First-principles data

Within r2SCAN meta-GGA, LaNiIn4 (space group Cmcm, #63) is found to have an average Bader volume of La of 24.0 Å3, an average Bader volume of Ni of 16.6 Å3 and an average Bader volume of In of 24.3 Å3.
La3AuIn2 (space group P4/mmm) was studied in r2SCAN meta-GGA, where its real part of the dielectric function at 633 nm equals -6.3 and its imaginary permittivity ε″ at 633 nm equals 24.
SrCu4Sn12 (space group Im-3, #204) was studied in r2SCAN meta-GGA, where its imaginary part of the dielectric constant due to interband transitions at 0.5 eV equals 97, its imaginary part of the dielectric constant due to interband transitions at 0.75 eV equals 86, its imaginary part of the dielectric constant due to interband transitions at 1 eV equals 72, its imaginary part of the dielectric constant due to interband transitions at 1.25 eV equals 64, its imaginary part of the dielectric constant due to interband transitions at 1.5 eV equals 53 and its imaginary part of the dielectric constant due to interband transitions at 2 eV equals 25.
Sr2UAmO6 (space group P21/c, #14) was studied in r2SCAN+U, where its ΔE_hull equals 0.0 meV per atom and its mass density equals 7.86 g cm⁻³.
Th6TcPb2 (space group P-62m) was studied in r2SCAN meta-GGA, where its n(Th 6d) per atom summed over filled states equals 2.9, its centre of gravity of the occupied Th 6d states with respect to the Fermi energy equals -1.63 eV, its n(Th 5f) per atom summed over filled states equals 0.4, its centre of gravity of the occupied Th 5f states with respect to the Fermi energy equals -1.14 eV, its n(Tc 4d) per atom summed over filled states equals 6.2 and its centre of gravity of the occupied Tc 4d states with respect to the Fermi energy equals -1.95 eV.
Within r2SCAN+rVV10, InSCl (space group P21/c, #14) is found to have a K/μ of 1.88, a longitudinal sound velocity v_L of 3.36 km s⁻¹, a S-wave velocity V_S of 1.87 km s⁻¹, an average sound velocity of 2.09 km s⁻¹, a Debye temp. of 214 K and a minimal lattice thermal conductivity (k_min) of 0.47 W/m·K.
Within r2SCAN+SOC, BaCuF5 (space group Immm) is found to have a valence-band spin-splitting energy of 0.00 meV, an α (VB spin splitting) of 0.00 eV Å, an energy separation of the spin-split conduction bands of 0.00 meV and a conduction-band spin-splitting constant α of 0.00 eV Å.
Within r2SCAN meta-GGA, SrCdPF (space group P4/nmm, #129) is found to have a Sr–F nearest-neighbor distance of 2.50 Å and a Cd–P nearest-neighbor distance of 2.69 Å.
Within r2SCAN+rVV10, C10H6Cl4CuI2N2 (space group C2/m, #12) is found to have a magnitude of the spin contribution to the copper magnetic moment in the presence of SOC of 0.61 μ_B.
Within r2SCAN+rVV10, NbOTe4Cl4 (space group P-1, #2) is found to have a ΔE_hull of 4 meV per atom, an E_coh of 3.58 eV/atom, a mass density of 4.37 g cm⁻³ and a ΔH_f (incl. SOC) of -1.094 eV/atom.
C20H14I2N4O2 (space group P-1) was studied in r2SCAN+rVV10, where its n(N 2p) per atom summed over filled states equals 3.5, its N 2p-band center vs. VBM (occupied states) equals -5.37 eV, its n(I 5p) per atom summed over filled states equals 4.6 and its I 5p-band center vs. VBM (occupied states) equals -2.53 eV.
Within r2SCAN+rVV10 shifted to the HSE06 gap, Y2SnTe4 (space group C2/m, #12) is found to have a refractive index at 589 nm nearly normal to the ab plane of 3.86, a RI at 589 nm (along b) of 4.51 and an index of refraction at 589 nm along a principal axis tilted 9° from a of 4.63.
Within r2SCAN+rVV10, TlAgUSe4 (space group P-1, #2) is found to have a density of electronic states at ε_F of 0.16 per eV per atom.
Within r2SCAN+U, double perovskite Ca2FeWO6 (space group P21/c, #14) is found to have a ΔE_hull of 0.0 meV per atom and a mass density of 5.85 g cm⁻³.
Within r2SCAN+rVV10, C21H16Cl2O (space group P-1) is found to have a n(C 2p) per atom summed over filled states of 2.8, a C 2p-band center vs. VBM (occupied states) of -5.17 eV, a n(H 1s) per atom summed over filled states of 0.7, a H 1s-band center vs. VBM (occupied states) of -5.76 eV, a n(O 2p) per atom summed over filled states of 4.6 and an O 2p-band center vs. VBM (occupied states) of -3.05 eV.
ZrNi3P2 (space group C2/m, #12) was studied in r2SCAN meta-GGA, where its interband ε_2 averaged over 800–2500 nm equals 33.